| Crystal | Case | Theory | Remark | Result |
|---|---|---|---|---|
| non-crystalline SiO₂ with 4.1 surface OH groups per square nanometer | reaction Mo(CO)6 → Mo(CO)5* + CO at a full inhibitor layer of pivalic acid (bound by tBuCOOH + OH* → C5H9O2* + H2O; 2.8 per nm²), 1.45 nm² cell, gas at 10 Pa | transition-state theory on optB88-vdW//r²SCAN+rVV10 | not checked against measurements; one patch of a glass that a learned potential made; the slab has a lower form; with estimated vibrations | log10 of the net rate per site in s⁻¹ at 150 °C, for this reaction in the absence of competing ones -15.9; log10 of the net rate per site in s⁻¹ at 250 °C, for this reaction in the absence of competing ones -13.0; log10 of the net rate per site in s⁻¹ at 350 °C, for this reaction in the absence of competing ones -10.9 |
| amorphous Si3N4 with 4.3 NH2 and 4.3 NH per nm² | reaction CHO2* + H* → H2 + CO2* at a full inhibitor layer of HCOOH (bound by HCOOH + NH2* → CHO2* + NH3; 4.3 per nm²), 1.16 nm² cell | transition-state theory on optB88-vdW//r²SCAN+rVV10 | r2SCAN+rVV10 missed its lab check on layers' densities and losses; its edge-sharing tetrahedra may be unusually reactive; one patch of a glass that a learned potential made; the loss may only thin the layer; the slab has a lower form | log10 of the net rate per site in s⁻¹ at 150 °C, for this reaction in the absence of competing ones -25.7; log10 of the net rate per site in s⁻¹ at 250 °C, for this reaction in the absence of competing ones -18.2; log10 of the net rate per site in s⁻¹ at 350 °C, for this reaction in the absence of competing ones -13.1; log10 of the net rate per site in s⁻¹ at 450 °C, for this reaction in the absence of competing ones -9.4 |